Formula  Symmetry  Case  Functional  Remark  Result
3C-SiC  F-43m  Re on Si's site  r²SCAN with HSE06 band edges  spin-orbit coupling matters here, and is left out; less sure for a partly filled d or f shell  E(2+/1+) - E_VBM 0.48 eV; E_CBM - E(2+/1+) 1.75 eV; E(1+/0) - E_VBM 2.22 eV; donor ionization energy (1+/0) 0.01 eV
monoclinic HfO2  P21/c  Si on Hf's site, in its lowest form at each charge  DFT-r2SCAN  not checked against measurements  E(1+/0) - E_VBM 0.11 eV; linear pressure coefficient of ε(+1/0) − E_VBM 33 meV/GPa; pressure coefficient of the energy separation from the (+1/0) level up to the CBM -27 meV/GPa
2H-WSe2  P63/mmc  Ga on W's site  r²SCAN+rVV10 with HSE06 band edges  a charge may not be stable; this method missed its lab check  E(2-/3-) - E_VBM 1.49 eV; E_CBM - E(2-/3-) 0.01 eV
3R-molybdenum(IV) sulfide  -  Re_Mo defect  DFT-HSE06  spin-orbit coupling matters here, and is left out; less sure for a partly filled d or f shell; a less sure level  E(1+/0) - E_VBM 0.99 eV; donor ionization energy (1+/0) 0.35 eV
HfZrO4  P-1  interstitial C, an ordered alloy  DFT-HSE06  a lower state may be missing; a charge may not be stable; the host's gap may be too narrow; this method missed its lab check  E(2+/1+) - E_VBM 3.61 eV; E_CBM - E(2+/1+) 1.84 eV; E(1+/0) - E_VBM 3.62 eV; donor ionization energy (1+/0) 1.83 eV
β-trisilicon tetranitride  -  Si_i defect, total magnetic moment 1 μB for q = -3 and 0 μB for q = -4, metastable configuration at q = -3  DFT-HSE06  an unsure charge correction  E(3-/4-) - E_VBM 4.96 eV; E_CBM - E(3-/4-) 0.81 eV